Crystal; Space group; Theory; Remark; Formation energy per atom [eV per atom]
Pb3SiGe4; No. 25; DFT (PBEsol); -; 0.25
Sr2WAlO6; No. 225; DFT (LDA); -; -3.29
In2Ga3As3Bi2; No. 160; optB86b-vdW; doubtful: it includes the strain energy of another functional's geometry; -0.06
Ge2Sn2TeSSe2; Cm; DFT (r2SCAN); doubtful: it includes the strain energy of another functional's geometry; -0.22
RuPtCuAl3; No. 139; DFT (r2SCAN); -; -0.74
YIn3GaN5; R3m; PET-OMat-S (machine-learned potential); -; -0.32
Zr2Ir; I4/mmm; DFT (PBEsol); -; -0.60
Rb4H2O2BrCl; No. 6; optPBE-vdW; -; -1.70
Ga4BSb5; R3m; r²SCAN+SOC; doubtful: it includes the strain energy of another functional's geometry; -0.02
NaPSe3; No. 12; DFT (r2SCAN); -; -0.53
MgGeN2; No. 166; RPA@r²SCAN; -; 0.05
Sb5AsP6; No. 157; r²SCAN+D4; -; 0.14
ZrCu2Ni2Ga; No. 44; hybrid DFT (HSE06); -; -0.28
NaIrS2; No. 194; DFT (LDA); doubtful: it includes the strain energy of another functional's geometry; -0.79
BaZnCd; No. 12; r²SCAN+SOC; -; -0.28
BaSnO3; R-3c; DFT (r2SCAN); -; -2.46
Ca2SeF2; No. 139; PET-MAD-S 1.6+D3(BJ) (machine-learned potential); -; -3.48
Sr2RhAl; No. 160; vdW-DF2; -; -0.60
Ta2NbWRu2; No. 65; r²SCAN-L; doubtful: it includes the strain energy of another functional's geometry; -0.28
Pd9Al2In; No. 71; DFT (PBEsol); -; -0.57
Sc2MoGa5; No. 107; r²SCAN+rVV10; -; -0.45
LaSc2NSe2; P-3m1; mBEEF; -; -1.72
Pt5AuIn2; I4/mmm; WC; doubtful: it includes the strain energy of another functional's geometry; -0.33
Zn5S4Te; I-4m2; DFT (PBEsol); -; -0.71
CaWO3; No. 167; hybrid DFT (HSE06); doubtful: it includes the strain energy of another functional's geometry; -2.24
LaCuSe2; No. 166; optPBE-vdW; -; -1.22
Pb3GeSSe3; Cm; optB86b-vdW; doubtful: it includes the strain energy of another functional's geometry; -0.49
ordered AlAs0.625Sb0.375; No. 160; optB88-vdW; doubtful: it includes the strain energy of another functional's geometry; -0.46
SrSiSn3; Fmm2; SOGGA11; -; -0.34
ordered Mg0.5Zn1.5Pd; No. 191; hybrid DFT (HSE06); -; -0.54
AuInSn; No. 129; vdW-DF-C09; -; -0.09
Mg2ZnO3; No. 15; r²SCAN+D4; doubtful: it includes the strain energy of another functional's geometry; -2.60